DFT results

Compound & Space group & Case & Method & Remark & Lowest of the three principal elastic dipole components, charge -1, Fermi level pinned to the VBM (positive = lattice dilation) [eV] & P2 (principal elastic dipole components ordered P1 ≤ P2 ≤ P3, positive = expansive), q = -1, EF = E_VBM [eV] & Largest principal elastic dipole component, q = -1, Fermi level referenced to and set at the VBM (positive sign for lattice dilation) [eV] \\
\hline
4H-carborundum & P6₃mc & (Va(C)–Sc(Si)) defect complex, lowest-energy configuration for each charge state & HSE06 & the spin is unsure; not checked against measurements & -6.7 & 5.9 & 21.1 \\